Simulation summary

[PET-MAD-S 1.6 (machine-learned potential)] As1 B4 P1 Sb2 (No. 25), at 6 GPa: min. optical phonon freq. at Γ (imag. as negative) = 113.0 cm-1